formula, space group, system, experimental value, functional, remark, result
dolomite-type BaB2SnO6, -, -, "static permittivity 8.5 (ceramic, commercial LTCC product)", r²SCAN, -, static relative permittivity 10.1
rhombohedral Ti2InC, "R3m, #160", -, -, r²SCAN, -, density of states within about 0.2 eV of the Fermi energy 0.295 states/eV per atom; average Fermi velocity 4.629 10⁵ m/s
tetragonal Hf5Co3, "P4/mmm, #123", -, -, GGA-PBEsol, -, calculated VBM–CBM gap 0.00 eV
tetragonal Cd3ZnSe4, "P-4m2, #115", -, -, GGA-PBEsol, doubtful: two programs disagree under PBEsol, ε∞ (isotropic average) 9.062; zero-frequency electronic refractive index (directional average) 3.010
rhombohedral SbN9, "R-3, #148", 4 GPa, -, r²SCAN+D3(BJ), -, average volume per atom 12.5 A^3/atom
monoclinic NaO2F2, "C2/m, #12", -, -, DFT-LDA, -, minimum optical phonon frequency ω_min at the Γ point (imaginary modes negative) 60.77 cm^-1
In2Ti2O7, C2/m, -3% biaxial strain in the (001) plane, -, CAM-B3LYP+SOC, -, minimum optical phonon frequency ω_min at the Γ point (imaginary modes negative) 99.07 cm^-1
hexagonal MgZnO2, "P6_3mc, #186", 6 GPa, -, r²SCAN, -, "mean κ_lat (T = 300 K) 39.24 W/m-K; lattice thermal conductivity perpendicular to the c axis at room temperature 45.93 W/m-K; c-axis lattice thermal conductivity at room temperature 25.87 W/m-K; κl,avg (300 K, no isotope scattering) 43.21 W/m-K"
Cd3Zn2SeTe4, R3m, -, -, GGA-PBEsol, -, E_form -0.41 eV atom⁻¹
monoclinic SnSiO4, "P2/c, #13", -, -, r²SCAN, -, average volume per atom 9.6 A^3/atom
La2CuSi3, P-6m2, -, -, GGA-PBEsol, -, average volume per atom 20.7 A^3/atom
L10 VPt, -, "under uniaxial strain of +2% in the [001] direction, other dimensions fixed", -, optB88-vdW, -, minimum optical phonon frequency ω_min at the Γ point (imaginary modes negative) 150.5 cm^-1
orthorhombic GaNbO4, "P2_12_12, #18", with the lattice vectors of AlNbO4, -, HSE, -, calculated direct band gap 3.881 eV
tetragonal AlB2P2As, "I-4m2, #119", (001) in-plane biaxial strain of +1%, -, SevenNet-l3i5 (machine-learned potential), -, energy difference ΔE with respect to the unstrained lattice 1.856 meV/atom; half-trace of the in-plane stress tensor (compression negative) 2.008 GPa
tetragonal MgScHf, "P4/nmm, #129", -, -, GGA-PBEsol, without LO-TO splitting, top zone-centre optical mode 249 cm^-1
Ga3B2P5, Imm2, -, -, r²SCAN, doubtful, me* 0.36 m₀